DFT results

At the RPBE at r2SCAN's lattice level, Cd on Ga's site next to F on N's site in wurtzite GaN (P63mc) (charge +1, Cs symmetry) shows a mean separation of the defect's fluorine atom from 3 neighbouring gallium atoms of 2.137 Å.